First-principles data

1. Mg-doped Ge (Fd-3m, 6.8×10²⁰ cm⁻³, 1.56 at.% substitutional Mg), neutral dopants in a periodic supercell, undoped r2SCAN lattice parameters, without SOC, CBM taken at L: TASK on r²SCAN geometries (remark: the same calculation in HSE06 missed its lab check; the band is ill-defined at some k-points; the mass is rough, as the band is strongly mixed) m*<sub>h</sub>,opt 0.344 m₀, ω<sub>p</sub> (unscreened) 2.34 eV
2. cubic BN (F-43m) with Be on 1.56% of the B sites (1.3×10²¹ cm⁻³), periodic array of neutral dopants, at the undoped r2SCAN lattice, no spin-orbit coupling: LAK on r²SCAN geometries (remark: the same calculation in HSE06 missed its lab check) m*<sub>h</sub>,opt 0.759 m₀, ω<sub>p</sub> (unscreened) 1.55 eV
3. F-43m phase of ZnSe with Cu-for-Zn substitution at 6.25% of the Zn positions (doping level 1.4×10²¹ cm⁻³), periodically repeated neutral dopants, lattice constants fixed at the undoped r2SCAN values, no SOC: HSE06 on r²SCAN geometries (remark: this method missed its lab check; the mass is rough, as the band is strongly mixed) m*<sub>h</sub>,opt 0.771 m₀, ω<sub>p</sub> (unscreened) 1.57 eV
4. 2H-stacked WSe<sub>2</sub> (P63/mmc) in which antimony substitutes for 2.08% of the selenium atoms (impurity density 6.7×10²⁰ cm⁻³), bulk layered compound, periodic impurities in the neutral charge state, lattice vectors from r2SCAN+rVV10 before doping, SOC off: HSE06 on r²SCAN+rVV10 geometries (remark: this method missed its lab check; the sampled k-points may miss some valleys) m*<sub>h</sub>,opt 0.843 m₀, ω<sub>p</sub> (unscreened) 1.05 eV
5. P-4m2 Si<sub>3</sub>Ge with 3.8×10²⁰ Tl atoms/cm³ occupying 3.12% of the Ge positions, ordered alloy phase, periodic dopants in the neutral charge state, undoped r2SCAN lattice vectors, spin-orbit effects omitted: TASK on r²SCAN geometries (remark: the same calculation in HSE06 missed its lab check) m*<sub>h</sub>,opt 0.325 m₀, ω<sub>p</sub> (unscreened) 1.26 eV
6. P-4m2 Si<sub>3</sub>Ge with 7.5×10²⁰ Zn atoms/cm³ occupying 2.08% of the Si positions, chemically ordered alloy, supercell of neutral dopants, mm2 dopant site with 2 Si and 2 Ge nearest neighbors, lattice constants from undoped r2SCAN, SOC not included: TASK on r²SCAN geometries (remark: the same calculation in HSE06 missed its lab check; another form is close in energy, and other methods may prefer it; the mass is rough, as the band is strongly mixed) m*<sub>h</sub>,opt 0.392 m₀, ω<sub>p</sub> (unscreened) 2.30 eV
7. Zn-doped SiGe (F-43m, 7.3×10²⁰ cm⁻³, 3.12% of Si sites substituted), ordered alloy phase, periodic dopants in the neutral charge state, undoped r2SCAN lattice vectors, spin-orbit effects omitted: r2SCAN meta-GGA (remark: the same calculation in HSE06 missed its lab check; the band is ill-defined at some k-points; the mass is rough, as the band is strongly mixed) m*<sub>h</sub>,opt 0.364 m₀, ω<sub>p</sub> (unscreened) 2.36 eV